Calculated properties

BiSbTe in P4/nmm, no. 129; PBEsol (remark: without LO-TO splitting); highest-frequency Γ mode without LO–TO splitting: 96 cm-1
NaHSe in P21/m; PBEsol (remark: without LO-TO splitting); highest-frequency Γ mode without LO–TO splitting: 2201 cm-1
SrReTeO6 in P312; SevenNet-0 (machine-learned potential) (remark: without LO-TO splitting); highest-frequency Γ mode without LO–TO splitting: 674 cm-1
Co3PdTe8 in C2/m; PET-OMat-S (machine-learned potential) (remark: without LO-TO splitting); highest-frequency Γ mode without LO–TO splitting: 225 cm-1